PBE0-D3(BJ)//ωB97X-D3(BJ) run on gas-phase dissociative ionization e⁻ + HfH(iPr)3 → HfH(iPr)2⁺ (rearranged) + iPr + 2 e⁻ (remark: not checked against measurements) finished: thermochemical reaction threshold ΔE(0 K) = 8.35 eV
r²SCAN-D4//ωB97X-D3(BJ) run on gas-phase electron-impact dissociative ionization Co(CO)₃(NO) + e⁻ → NO⁺ + Co(CO)₃ + 2e⁻ (remark: not checked against measurements) finished: thermochemical reaction threshold ΔE(0 K) = 12.21 eV
B2GP-PLYP-D3(BJ)//ωB97X-D3(BJ) run on the gas-phase dissociative ionization e⁻ + SiH(CF3) → Si(CF3)⁺ (rearranged) + H + 2 e⁻ (remark: not checked against measurements) finished: thermochemical reaction threshold ΔE(0 K) = 9.72 eV
ωB97M-V//ωB97X-D3(BJ) run on the gas-phase dissociative ionization e⁻ + TeHBr → TeBr⁺ + H + 2 e⁻ (remark: not checked against measurements) finished: thermochemical reaction threshold ΔE(0 K) = 11.24 eV
CCSD(T)//ωB97X-D3(BJ) run on dissociative electron attachment to gas-phase CdH₂ yielding CdH⁻ + H (remark: not checked against measurements) finished: thermochemical reaction threshold ΔE(0 K) = 2.02 eV
B2GP-PLYP-D3(BJ)//ωB97X-D3(BJ) run on the gas-phase dissociative ionization e⁻ + SiH2(iBu) → SiH2 + iBu⁺ (rearranged) + 2 e⁻ (remark: not checked against measurements) finished: thermochemical reaction threshold ΔE(0 K) = 9.13 eV
B2GP-PLYP-D3(BJ)//ωB97X-D3(BJ) run on gas-phase dissociative electron attachment e⁻ + HfH(NMe2)2 → HfH(NMe2) + NMe2⁻ (remark: not checked against measurements; the spin-orbit correction may lower a closed shell slightly too much) finished: thermochemical reaction threshold ΔE(0 K) = 3.62 eV
B2GP-PLYP-D3(BJ)//ωB97X-D3(BJ) run on electron-induced loss of a singly charged hydrogen cation from gas-phase BH(OH) leaving neutral B(OH) and 2 free electrons (remark: not checked against measurements) finished: thermochemical reaction threshold ΔE(0 K) = 15.97 eV
PBE0-D3(BJ)//ωB97X-D3(BJ) run on dissociative electron attachment to gas-phase H₂NCH₂CH₂NH₂ yielding NH₂CH₂CH₂NH⁻ + H, parent molecule: ethylenediamine (remark: not checked against measurements) finished: thermochemical reaction threshold ΔE(0 K) = 3.37 eV
B2GP-PLYP-D3(BJ)//ωB97X-D3(BJ) run on the gas-phase ion-pair formation e⁻ + GeH2F2 → GeH2F⁺ + F⁻ + e⁻ (remark: not checked against measurements) finished: thermochemical reaction threshold ΔE(0 K) = 10.39 eV
CCSD(T)//ωB97X-D3(BJ) run on the gas-phase dissociative electron attachment e⁻ + Zr(O)H → ZrO + H⁻ (remark: not checked against measurements; some of this molecule's thresholds have a large triples correction; a ground state's spin is unsure) finished: thermochemical reaction threshold ΔE(0 K) = 1.97 eV
ωB97M-V//ωB97X-D3(BJ) run on gas-phase dissociative ionization e⁻ + SnCl3(NHtBu) → SnCl2(NHtBu) + Cl⁺ + 2 e⁻ (remark: not checked against measurements) finished: thermochemical reaction threshold ΔE(0 K) = 16.60 eV
B2GP-PLYP-D3(BJ)//ωB97X-D3(BJ) run on electron-induced loss of a singly charged bromine cation from gas-phase SiHBr₃ leaving neutral SiHBr₂ and 2 free electrons (remark: not checked against measurements) finished: thermochemical reaction threshold ΔE(0 K) = 15.50 eV
r²SCAN-D4//ωB97X-D3(BJ) run on gas-phase electron-impact dissociative ionization Mo(CF₃)F₅ + e⁻ → CF₃⁺ + MoF₅ + 2e⁻ (remark: not checked against measurements) finished: thermochemical reaction threshold ΔE(0 K) = 10.29 eV
PBE0-D3(BJ)//ωB97X-D3(BJ) run on the gas-phase dissociative ionization e⁻ + ZnMe(dmae) → ZnMe + dmae⁺ (rearranged) + 2 e⁻, dmae: 2-dimethylaminoethoxo (remark: not checked against measurements) finished: thermochemical reaction threshold ΔE(0 K) = 8.98 eV
ωB97M-V//ωB97X-D3(BJ) run on reaction GeOCl(g) + e⁻ → GeCl⁺(g) + O(g) + 2e⁻ (remark: not checked against measurements) finished: thermochemical reaction threshold ΔE(0 K) = 11.25 eV
r²SCAN-D4//ωB97X-D3(BJ) run on the gas-phase ion-pair formation e⁻ + Hdmap → CH2NMe2⁺ + CH3CHOH⁻ + e⁻, parent molecule: 1-dimethylamino-2-propanol (remark: not checked against measurements) finished: thermochemical reaction threshold ΔE(0 K) = 9.16 eV
PBE0-D3(BJ)//ωB97X-D3(BJ) run on gas-phase dissociative attachment (e + SnF₃(NH₂) → NH₂⁻ + SnF₃) (remark: not checked against measurements) finished: thermochemical reaction threshold ΔE(0 K) = 2.45 eV
ωB97M-V//ωB97X-D3(BJ) run on gas-phase dissociative ionization e⁻ + InMe(acac) → In(acac)⁺ + CH3 + 2 e⁻, acac: acetylacetonato (remark: not checked against measurements) finished: thermochemical reaction threshold ΔE(0 K) = 8.57 eV
ωB97M-V//ωB97X-D3(BJ) run on gas-phase ion-pair dissociation e⁻ + TiOBr₂ → TiOBr⁺ + Br⁻ + e⁻ (remark: not checked against measurements) finished: thermochemical reaction threshold ΔE(0 K) = 8.53 eV
B2GP-PLYP-D3(BJ)//ωB97X-D3(BJ) run on gas-phase dissociative electron attachment e⁻ + cyclopentanone → C5H7O (SMILES O=C1[CH]CCC1) + H⁻ (remark: not checked against measurements) finished: thermochemical reaction threshold ΔE(0 K) = 3.32 eV
ωB97M-V//ωB97X-D3(BJ) run on gas-phase dissociative ionization e⁻ + RhMe(CO)2 → RhMe(CO) + CO⁺ + 2 e⁻ (remark: not checked against measurements) finished: thermochemical reaction threshold ΔE(0 K) = 15.60 eV
B2GP-PLYP-D3(BJ)//ωB97X-D3(BJ) run on the gas-phase dissociative ionization e⁻ + VCl3(SMe) → VCl2(SMe)⁺ (rearranged) + Cl + 2 e⁻ (remark: not checked against measurements) finished: thermochemical reaction threshold ΔE(0 K) = 11.84 eV
r²SCAN-D4//ωB97X-D3(BJ) run on gas-phase dissociative electron attachment e⁻ + GeMe3(OiPr) → GeMe3⁻ + OiPr (remark: not checked against measurements) finished: thermochemical reaction threshold ΔE(0 K) = 2.69 eV